Computed values

r2SCAN gives the (001) surface of Tl2HfO3 (Pnma, orthorhombic) a VBM depth below vacuum of 5.32 eV. r2SCAN+rVV10 predicts that TlGaSiSe4 (I222, orthorhombic) has a total magnetic moment per atom of 0.00 μ_B/atom. r2SCAN gives a neutral missing Ni atom in NiPdAl2Si2 (P-4m2, tetragonal) a M_tot(with vacancy) − M_tot(pristine) of 0.00 μB. r2SCAN predicts that the (011) surface of WRe2Fe2CoP3 (Pnma, orthorhombic) has a surface energy γ of 2.25 J/m². r2SCAN predicts that the (0001) surface of MgPa2O6 (P-31m) (remark: may be polar) has a surface energy γ of 0.83 J/m². r2SCAN+rVV10 gives the (10-14) surface of LaCu3S3 (R-3c, rhombohedral) a VBM depth below vacuum of 4.63 eV. r2SCAN predicts that PbCdTeO6 (P-31c) has a mean atomic volume of 12.8 Å^3/atom. r2SCAN+rVV10 predicts that CsIr2Sb2 (I4/mmm) has a mean atomic volume of 27.4 Å^3/atom. r2SCAN predicts that Zn(OH)F (Cmc2_1, orthorhombic) has a total magnetic moment per atom of 0.00 μ_B/atom. r2SCAN predicts that BaC2 (P3_121, trigonal) has a total magnetic moment per atom of 0.00 μ_B/atom. r2SCAN+rVV10 predicts that the (021) surface of LiInHfZrS6 (C2/c, monoclinic) (remark: may be polar) has a surface energy γ of 0.68 J/m². r2SCAN predicts that the (111) surface of Mg3Ni20B6 (Fm-3m) (remark: on the MgNi6 side of (111), with the saddle 0.31 eV below the gas) has an energy barrier for dissociating gaseous CO on the surface (r²SCAN) of 0.00 eV. HSE06 gives Ca3OBr6 (P-3) a theoretical band gap of 4.50 eV. r2SCAN+rVV10 gives Ge3MoTe3O2F16 (P1, triclinic) a shear modulus μ of 9 GPa and a Young's modulus of 25 GPa. r2SCAN+rVV10 gives Pb2MgZn7Sn2O8 (P1, triclinic) a mean atomic volume of 15.3 Å^3/atom. r2SCAN gives ZrTeO5 (C2/c) a ρ_calc of 5.62 g/cm3, an energy above the convex hull of competing phases of -33 meV per atom and an E_coh of 5.33 eV per atom. r2SCAN predicts that TiZnGa2 (P4/mmm, tetragonal) has an incompressibility of 117 GPa. r2SCAN+U predicts that AcCu7W8O32 (C2, monoclinic) has a mean atomic volume of 11.6 Å^3/atom. r2SCAN gives Ru2AlGe (Fm-3m) a ρ_calc of 9.44 g/cm3, an energy above the convex hull of competing phases of 9 meV per atom, an E_coh of 5.52 eV per atom and an electronic DOS g(E_F) of 0.46 per eV per atom. r2SCAN predicts that Ni2CuSb2 (P-6m2, hexagonal) has a total magnetic moment per atom of 0.00 μ_B/atom. r2SCAN predicts that LiSr2Nb5O10 (P2_1, monoclinic) has a ρ_calc of 5.81 g/cm3 and an E_coh of 6.44 eV per atom. r2SCAN gives the (122) surface of LuScMg4Rh4 (Amm2, orthorhombic) a surface energy γ of 1.27 J/m². r2SCAN+rVV10 predicts that the (0001) surface of Tl2NbSe2 (R3m) has a surface energy γ of 0.34 J/m². HSE06 gives CuBeAlO3 (R-3m, rhombohedral) a theoretical band gap of 3.69 eV.